Simulation summary

Q: What does GGA-PBEsol give for NbScBa2O6 [Pmm2] (remark: doubtful)?
A: The mean electronic relative permittivity is 5.276 and the long-wavelength refractive index (mean over directions) is 2.297.